Formula	Space group	Case	Theory	Result
hexagonal Na3Sr3Sb2Bi	P-62m, #189	-	GGA-PBEsol	bulk modulus 30 GPa
LaIrPdGa2	P4/nmm	(100) surface, 6.4 Å film	r2SCAN+SOC	work function 3.90 eV